When the (21-31) surface of Rh12 Si7 Sr2 (space group P-6) is calculated with r2SCAN meta-GGA, the surface energy γ is 1.8 J/m^2.
When the (101) surface of Ag4 Na3 Sb4 (space group Immm) is calculated with r2SCAN+rVV10, the surface energy γ is 0.6 J/m^2.
When the (101) surface of Co3 Fe13 (space group P4/mmm) is calculated with r2SCAN meta-GGA, the surface energy γ is 2.6 J/m^2.
We ran r2SCAN meta-GGA on the (210) surface of Hf1 Pt1 Si1 (space group Pnma) and found that its surface energy γ is 1.9 J/m^2.
We ran r2SCAN meta-GGA on the (11-20) surface of Al3 La1 Pd2 (space group P6/mmm) and found that its surface energy γ is 1.4 J/m^2.
When the (010) surface of Hf1 N1 Zr2 (space group Cmc2<sub>1</sub>) is calculated with r2SCAN meta-GGA, the surface energy γ is 1.8 J/m^2.
When the (120) surface of orthorhombic MgGeN2 (space group Pna21) is calculated with r2SCAN meta-GGA, the surface energy γ is 1.9 J/m^2.
When the (112) surface of Cu4 Y1 Zn8 (space group I4/mmm) is calculated with r2SCAN meta-GGA, the surface energy γ is 1.4 J/m^2.
We ran r2SCAN+rVV10 on the (103) surface of RbTl2Sn2 (space group I4/mmm) and found that its surface energy γ is 0.5 J/m^2.
We ran r2SCAN meta-GGA on the (110) surface of RaVS3 (space group Cmc21) and found that its surface energy γ is 0.3 J/m^2.
We ran r2SCAN+rVV10 on the (11-20) surface of Ag1 Se3 Sn2 (space group P-3m1) and found that its surface energy γ is 0.5 J/m^2.
We ran r2SCAN meta-GGA on the (103) surface of Sn2 Te3 (space group Pnma) and found that its surface energy γ is 0.1 J/m^2.